DFT results

At the ωB97M-V//ωB97X-D3(BJ) level, gaseous TaO2I (name: iododioxotantalum) (remark: not checked against measurements; probably a little low, as the bonds to iodine come out too short) shows a vertical electron affinity (VEA) of 2.63 eV and a vertical detachment energy of the anion of 2.98 eV. According to ωB97M-V//ωB97X-D3(BJ), gaseous RhI4 (name: rhodium tetraiodide) (remark: not checked against measurements; probably a little low, as the bonds to iodine come out too short) has a vertical electron affinity (VEA) of 4.01 eV. According to r2SCAN-D4//ωB97X-D3(BJ), gaseous AlI3 (name: aluminium triiodide) (remark: not checked against measurements) has a vertical electron affinity (VEA) of 0.53 eV, an EA_adiab of 1.88 eV and a vertical detachment energy of the anion of 2.74 eV. According to PBE0-D3(BJ)//ωB97X-D3(BJ), gaseous IrI (name: iridium monoiodide) (remark: not checked against measurements; includes a large, rough spin-orbit shift; probably a little low, as the bonds to iodine come out too short) has a vertical electron affinity (VEA) of 1.72 eV. According to B2GP-PLYP-D3(BJ)//ωB97X-D3(BJ), gaseous HfCl3I (name: trichloroiodohafnium) (remark: not checked against measurements; probably a little low, as the bonds to iodine come out too short) has a vertical electron affinity (VEA) of 0.67 eV and a vertical detachment energy of the anion of 2.10 eV. According to CCSD(T)//ωB97X-D3(BJ), gaseous SnMeI2 (name: diiodo(methyl)tin) (remark: not checked against measurements; probably a little low, as the bonds to iodine come out too short) has a vertical electron affinity (VEA) of 2.48 eV and a vertical detachment energy of the anion of 3.54 eV. According to PBE0-D3(BJ)//ωB97X-D3(BJ), gaseous RuBr (name: ruthenium monobromide) (remark: not checked against measurements; includes a large, rough spin-orbit shift; not a one-electron transition, so may not be a spectrum's first strong band) has a vertical electron affinity (VEA) of 1.29 eV and a vertical detachment energy of the anion of 1.43 eV. At the ωB97M-V//ωB97X-D3(BJ) level, gaseous NbOF (name: fluorooxoniobium) (remark: not checked against measurements; spin-contaminated) shows a vertical electron affinity (VEA) of 1.23 eV. According to r2SCAN-D4//ωB97X-D3(BJ), gaseous CrI (name: chromium monoiodide) (remark: not checked against measurements; probably a little low, as the bonds to iodine come out too short) has a vertical electron affinity (VEA) of 1.32 eV. According to B2GP-PLYP-D3(BJ)//ωB97X-D3(BJ), gaseous IrF3 (name: iridium trifluoride) (remark: not checked against measurements) has a vertical electron affinity (VEA) of 2.52 eV. According to CCSD(T)//ωB97X-D3(BJ), gaseous Si(O)H2 (name: dihydridooxosilicon) (remark: not checked against measurements) has a vertical electron affinity (VEA) of 0.28 eV, an EA_adiab of 0.77 eV and a vertical detachment energy of the anion of 1.48 eV. According to ωB97M-V//ωB97X-D3(BJ), gaseous IrO (name: iridium monoxide) (remark: not checked against measurements; includes a large, rough spin-orbit shift; a ground state's spin is unsure) has a vertical electron affinity (VEA) of 1.89 eV and an EA_adiab of 1.89 eV. According to B2GP-PLYP-D3(BJ)//ωB97X-D3(BJ), gaseous HfHF (name: fluorohydridohafnium) (remark: not checked against measurements; spin-contaminated) has a vertical electron affinity (VEA) of 0.62 eV. At the B2GP-PLYP-D3(BJ)//ωB97X-D3(BJ) level, gaseous Ni(OH)(acac) (name: (acetylacetonato)(hydroxo)nickel) (remark: not checked against measurements; the double hybrid and the other functionals disagree; spin-contaminated; an electronic state is unsure) shows a vertical electron affinity (VEA) of -0.16 eV. According to ωB97M-V//ωB97X-D3(BJ), gaseous Zr(NMe2) (name: (dimethylamido)zirconium) (remark: not checked against measurements; a ground state's spin is unsure; an electronic state is unsure) has a vertical electron affinity (VEA) of 0.28 eV. At the r2SCAN-D4//ωB97X-D3(BJ) level, gaseous ICN (name: cyanogen iodide) (remark: not checked against measurements) shows a vertical electron affinity (VEA) of 0.26 eV, an EA_adiab of 1.73 eV and a vertical detachment energy of the anion of 3.39 eV. At the B2GP-PLYP-D3(BJ)//ωB97X-D3(BJ) level, gaseous B2Br4 (name: diboron tetrabromide) (remark: not checked against measurements) shows a vertical electron affinity (VEA) of 0.62 eV, an EA_adiab of 2.03 eV and a vertical detachment energy of the anion of 2.45 eV. At the B2GP-PLYP-D3(BJ)//ωB97X-D3(BJ) level, gaseous MoCp(OH) (name: (cyclopentadienyl)(hydroxo)molybdenum) (remark: not checked against measurements; spin-contaminated; an electronic state is unsure) shows a vertical electron affinity (VEA) of -0.12 eV, an EA_adiab of -0.08 eV and a vertical detachment energy of the anion of -0.09 eV. According to ωB97M-V//ωB97X-D3(BJ), gaseous ReOF2 (name: difluorooxorhenium) (remark: not checked against measurements; spin-contaminated) has a vertical electron affinity (VEA) of 1.37 eV. According to PBE0-D3(BJ)//ωB97X-D3(BJ), gaseous MoOI2 (name: diiodooxomolybdenum) (remark: not checked against measurements; probably a little low, as the bonds to iodine come out too short) has a vertical electron affinity (VEA) of 2.07 eV and a vertical detachment energy of the anion of 2.20 eV. At the r2SCAN-D4//ωB97X-D3(BJ) level, gaseous MoCp(CO)(NO) (name: carbonyl(cyclopentadienyl)(nitrosyl)molybdenum) (remark: not checked against measurements) shows a vertical electron affinity (VEA) of 1.23 eV, an EA_adiab of 1.56 eV and a vertical detachment energy of the anion of 1.98 eV. At the CCSD(T)//ωB97X-D3(BJ) level, gaseous RuI(CO) (name: carbonyliodoruthenium) (remark: not checked against measurements; a ground state's spin is unsure; probably a little low, as the bonds to iodine come out too short) shows a vertical electron affinity (VEA) of 2.41 eV. According to B2GP-PLYP-D3(BJ)//ωB97X-D3(BJ), gaseous Co(C2Me2)(CO)(NO) (name: (2-butyne)(carbonyl)(nitrosyl)cobalt) (remark: not checked against measurements; the double hybrid and the other functionals disagree; spin-contaminated; an electronic state is unsure) has a vertical electron affinity (VEA) of -0.54 eV. At the ωB97M-V//ωB97X-D3(BJ) level, gaseous Mo(PF3) (name: (trifluorophosphine)molybdenum) (remark: not checked against measurements; a ground state's spin is unsure; spin-contaminated) shows a vertical electron affinity (VEA) of 0.92 eV, an EA_adiab of 1.02 eV and a vertical detachment energy of the anion of 1.10 eV. At the CCSD(T)//ωB97X-D3(BJ) level, gaseous BHBr (name: bromohydridoboron) (remark: not checked against measurements; spin-contaminated) shows a vertical electron affinity (VEA) of 0.32 eV. At the PBE0-D3(BJ)//ωB97X-D3(BJ) level, gaseous SiBrI (name: bromoiodosilylene) (remark: not checked against measurements) shows a vertical electron affinity (VEA) of 1.45 eV, an EA_adiab of 1.72 eV and a vertical detachment energy of the anion of 1.85 eV. At the ωB97M-V//ωB97X-D3(BJ) level, gaseous PtI (name: platinum monoiodide) (remark: not checked against measurements; includes a large, rough spin-orbit shift; probably a little low, as the bonds to iodine come out too short) shows a vertical electron affinity (VEA) of 2.07 eV and a vertical detachment energy of the anion of 2.09 eV. At the ωB97M-V//ωB97X-D3(BJ) level, gaseous CdI (name: cadmium monoiodide) (remark: not checked against measurements; probably a little low, as the bonds to iodine come out too short) shows a vertical electron affinity (VEA) of 2.07 eV and a vertical detachment energy of the anion of 2.64 eV. According to ωB97M-V//ωB97X-D3(BJ), gaseous FeI(CO)3 (name: tricarbonyliodoiron) (remark: not checked against measurements; a ground state's spin is unsure; spin-contaminated; probably a little low, as the bonds to iodine come out too short) has a vertical electron affinity (VEA) of 1.35 eV. According to CCSD(T)//ωB97X-D3(BJ), gaseous HfI3 (name: hafnium triiodide) (remark: not checked against measurements; probably a little low, as the bonds to iodine come out too short) has a vertical electron affinity (VEA) of 1.39 eV. At the CCSD(T)//ωB97X-D3(BJ) level, gaseous WO2I2 (name: diiododioxotungsten) (remark: not checked against measurements; probably a little low, as the bonds to iodine come out too short) shows a vertical electron affinity (VEA) of 1.88 eV and a vertical detachment energy of the anion of 2.69 eV. According to B2GP-PLYP-D3(BJ)//ωB97X-D3(BJ), gaseous Nb(OMe)2 (name: dimethoxoniobium) (remark: not checked against measurements; spin-contaminated) has a vertical electron affinity (VEA) of 0.35 eV, an EA_adiab of 0.40 eV and a vertical detachment energy of the anion of 0.40 eV.